First-principles data

formula  space group  case  method  remark  work function [eV]
WIr₃  -  thin (100)-oriented layer, about 9 Å thick ({0001} on the underlying hexagonal axes), with Rh for the outermost Ir  HSE06 hybrid DFT  -  5.14
theta-Al₂Cu  I4/mcm  (101) surface plane, 3.8 Å film  r2SCAN meta-GGA  -  4.55
Sc₂TiNbGe₂  P4̄m2  (001) surface plane, 14.6 Å film  r2SCAN+SOC  -  2.83
V₃W₂Al  P4/mmm  (101) surface plane, 11.7 Å film  GGA-PBEsol  -  3.88
Co3NiAl3  R3m  (11-20) surface, 4.0 Å film  GGA-PBEsol  -  4.26
PdCu₃  I4/mmm  (100) surface plane, 3.7 Å film  HISS+SOC  doubtful: the k-mesh, or the interpolation on it, may be too coarse  4.67
Ti₂NbRu₃  P4/mmm  (101) surface plane, 8.7 Å film  BEEF-vdW  -  4.03
Ti₄AgZn  -  thin (110)-oriented layer, about 8 Å thick, with Li for the outermost Ag  HSEsol  doubtful: the cells may be in different spin or electronic states, so their differences needn't come from the stated change  3.92
Zr₃Se  -  thin (110)-oriented layer, about 8 Å thick, with Hf for the outermost Zr  HSE06 hybrid DFT  -  3.30
InSn  I4₁/amd  (110) surface plane, 3.4 Å film  BEEF-vdW  -  4.19
IrAgGe₂  Pmn2₁  (100) surface plane, 7.4 Å film  optB88-vdW  -  4.32
NbAuAl  P6̄m2  (112̄0) surface plane, 10.9 Å film  HSE12s  doubtful: the smearing may have much effect on the result  4.67
MoRh₂  Pnma  (001) surface plane, 4.1 Å film  r2SCAN meta-GGA  -  4.18
Sc3Zn2Ga  P-3m1  (11-20) surface, 9.3 Å film  HSE12s  -  3.96
LaRhNiSi2  P4/nmm  (100) surface, 8.2 Å film  r2SCAN meta-GGA  -  3.94
Ba₂PtPd  -  thin (100)-oriented layer, about 11 Å thick (on the ordered crystal's own axes)  r2SCAN meta-GGA  -  2.55
Sr₂SnSb₂  P4/mbm  (100) surface plane, 8.2 Å film  MS-B86bl  -  2.52
ScRhCuSi₂  I4̄m2  (100) surface plane, 7.7 Å film  AM05  -  3.94
Fe₅Zn  Cmmm  (010) surface plane, 17.8 Å film  GGA-PBEsol  -  4.96
NbCrSi  P6̄2m  (101̄0) surface plane, 11.4 Å film  HSEsol  doubtful  4.15
TiTaNiAu  P4mm  (110) surface plane, 6.7 Å film  r2SCAN meta-GGA  -  4.47
Sc₃Ir₂Cu  P4/mmm  (110) surface plane, 4.4 Å film  BEEF-vdW  -  3.72
Ti₃B₄  Immm  (010) surface plane, 8.1 Å film  DFT-LDA  -  4.48
Ca3PbH2  Cmcm  (110) surface, 13.9 Å film  GGA-PBEsol  -  2.91